First-principles data

With PBEsol on r2SCAN+rVV10 geometries, we obtain for a freestanding (110)-oriented rutile GeO2 (P42/mnm) film 4 cation layers thick (2×1 slab, coverage of 2 NH3 per 36 Å² on each face) (remark: not checked against measurements) a surface energy σ (mean of both faces, relative to the crystal and free NH3 at 0 K) of -0.21 J m⁻², a total energy referenced to the bulk P42/mnm rutile phase and isolated NH3 molecules (T = 0 K) of -60.0 meV per cation and an E_ads per NH3 on the clean slab (negative if exothermic) of -1.356 eV.

Calculations on a free-standing α-PbO2-type (Pbcn) SnO2(100) slab with 3 cation layers (indices based on a 4.7 × 5.7 × 5.2 Å unit cell, bare surfaces) with one-shot HSE06 on r2SCAN+rVV10 orbitals and geometries (remark: not checked against measurements) yield a surface energy σ (mean of both faces) of 1.77 J m⁻², an excess energy over the rutile-type (P42/mnm) bulk crystal of 1166.3 meV per cation and a total energy of the uncleaved crystal relative to that of bulk rutile (space group P42/mnm) of 59.5 meV per cation.

With one-shot HSE06 on r2SCAN+rVV10 orbitals and geometries, we obtain for a free-standing (011) film of 12 cation layers cut from antipolar orthorhombic (Pbca) Hf0.5Zr0.5O2 (indexed on a 10.0 × 5.2 × 5.1 Å cell, Hf and Zr in alternate planes, bare) (remark: not checked against measurements) a surface energy σ (mean of both faces) of 1.69 J m⁻², a relative energy with the bulk monoclinic (P21/c) phase set to zero of 376.1 meV per cation and a relative energy of the parent bulk polymorph, referenced to bulk monoclinic P21/c of 54.8 meV per cation.

Calculations on a (221)-oriented surface of Pt (Fm-3m) (unreconstructed (111) vicinal) with GGA-PBEsol (remark: not checked against measurements) yield a surface energy σ of 2.01 J m⁻². As measured, Pt (Fm-3m) has a mean surface energy of 2.28 J/m² (solid at melting point).

Calculations on an isolated slab with 8 metal-atom layers built from bulk antipolar Pbca HfO2 in the (210) orientation (Miller indices referred to a 10.0 × 5.2 × 5.0 Å cell, 3 H2O adsorbed per 73 Å² surface cell on each side) with r2SCAN on r2SCAN+rVV10 geometries (remark: the same calculation in r2SCAN+rVV10 missed its lab check) yield a surface energy σ (mean of both faces, relative to the crystal and free H2O at 0 K) of 0.51 J m⁻² and an E_ads per H2O on the clean slab (negative if exothermic) of -1.955 eV.

With r2SCAN on r2SCAN+rVV10 geometries, we obtain for an isolated slab with 8 metal-atom layers built from bulk antipolar Pbca ZrO2 in the (201) orientation (Miller indices referred to a 10.1 × 5.3 × 5.1 Å cell, 6 H2O adsorbed per 75 Å² surface cell on each side) (remark: the same calculation in r2SCAN+rVV10 missed its lab check) a surface energy σ (mean of both faces, relative to the crystal and free H2O at 0 K) of -0.13 J m⁻² and an E_ads per H2O on the clean slab (negative if exothermic) of -1.303 eV.

Calculations on a (243)-oriented surface of TiN (Fm-3m) (N-terminated (111) terraces with unreconstructed steps, runner-up edge termination in PBEsol at μ halfway between the pure-element limits, least-coordinated atom N with 2 neighbours, stoichiometric) with r2SCAN+rVV10 on rescaled PBEsol geometries (remark: not checked against measurements; a single point with large forces left, so relaxing it would change the energy; may include a rearrangement that the flat terrace's cell can't make) yield a surface energy σ (chemical potentials midway between the pure elements' limits) of 3.78 J m⁻².

With LDA on r2SCAN+rVV10 geometries, we obtain for a substrate-free (11-20) slab of 7 cation planes cut from hexagonal La2O3 (space group P-3m1) (indices based on a 3.9 × 3.9 × 6.1 Å unit cell, bare surfaces) (remark: not checked against measurements) a surface energy σ (mean of both faces) of 1.22 J m⁻², a ΔE vs. bulk hexagonal (P-3m1) of 450.3 meV per cation and an absolute vacuum-level difference between the two surfaces of 0.01 eV.